Simulation summary

tetragonal FeRh2Ga3 (P4/mmm) was studied in PET-OMat-S (machine-learned potential), where its Hill-averaged shear modulus G_H equals 78.12 GPa, its Young's modulus (Voigt–Reuss–Hill average) equals 204.3 GPa, its single-crystal elastic constant C11 equals 279.6 GPa, its single-crystal elastic constant C12 equals 122.6 GPa, its single-crystal elastic constant C13 equals 125.3 GPa and its single-crystal elastic constant C33 equals 288.7 GPa.